Simulation summary

formula & space group & system & method & remark & result & measured \\
\hline
diamond cubic Si & Fd-3m, cubic & point defect Nb(i), total magnetic moment 1 μB for q = 0 and 0 μB for q = -1 & DD-r²SCAN & - & charge-state transition level (0/-) referenced to the VBM 0.91 eV; charge-state transition level (0/-) under the CBM 0.23 eV & Si (Fd-3m): defect level below the conduction band = 0.28 eV (single crystal, for Nb, acceptor, interstitial, DLTS) \\
α-quartz SiO2 & - & point defect Os(Si), global-minimum configuration found for each charge state & r²SCAN & the spin is unsure; not checked against measurements & charge-state transition level (+/0) referenced to the VBM 2.53 eV; shift per unit pressure of the (+1/0) defect level measured from the valence band edge, ET − EV 20 meV/GPa; pressure coefficient of EC − ε(+1/0) 73 meV/GPa & - \\
cuprite Cu2O & - & point defect Zn(Cu) & HSE & spin-orbit coupling matters here, and is left out; a charge may not be stable; this method missed its lab check & charge-state transition level (0/-) referenced to the VBM 1.92 eV; charge-state transition level (0/-) under the CBM 0.11 eV & - \\
vanadium on Mo's site beside a vacancy of Se in free-standing monolayer 2H-MoSe2 & - & - & HSE & such values missed their lab check & charge-state transition level (+/0) referenced to the VBM -0.07 eV; charge-state transition level (+/0) under the CBM 2.04 eV; absolute (+1/0) transition level (vacuum level = 0) -5.79 eV; charge-state transition level (0/-) referenced to the VBM 0.86 eV; charge-state transition level (0/-) under the CBM 1.12 eV; absolute (0/-1) transition level (vacuum level = 0) -4.87 eV & - \\
4H-SiC & - & point defect Ta(i), total magnetic moment 1 μB for q = +2 and 0 μB for q = +1 & r²SCAN & this method missed its lab check & charge-state transition level (2+/+) referenced to the VBM 1.26 eV; charge-state transition level (2+/+) under the CBM 1.34 eV & - \\
alpha-Ga2O3 & R-3c, rhombohedral & point defect Na(Ga) & r²SCAN with HSE06 band edges + a polaron self-interaction correction & the host's gap may be too narrow; the carriers probably lie mostly on the host's atoms & charge-state transition level (-/2-) referenced to the VBM 1.74 eV; charge-state transition level (-/2-) under the CBM 2.90 eV & - \\
selenium atom replacing hafnium in a free-standing 1T-HfSe2 monolayer & - & - & dielectric-dependent range-separated hybrid r²SCAN & one charge is never the lowest in HSE06 (negative U); such values missed their lab check & charge-state transition level (0/-) referenced to the VBM 1.78 eV; charge-state transition level (0/-) under the CBM 0.28 eV; absolute (0/-1) transition level (vacuum level = 0) -4.71 eV; charge-state transition level (-/2-) referenced to the VBM 1.67 eV; charge-state transition level (-/2-) under the CBM 0.39 eV; absolute (-1/-2) transition level (vacuum level = 0) -4.82 eV & - \\
free-standing 2H-MoS2 monolayer with Na at the Mo site & - & - & r²SCAN+rVV10 + SOC & such values missed their lab check & charge-state transition level (+/0) referenced to the VBM 0.00 eV; charge-state transition level (+/0) under the CBM 1.73 eV; absolute (+1/0) transition level (vacuum level = 0) -6.12 eV; charge-state transition level (0/-) referenced to the VBM 0.88 eV; charge-state transition level (0/-) under the CBM 0.85 eV; absolute (0/-1) transition level (vacuum level = 0) -5.25 eV & - \\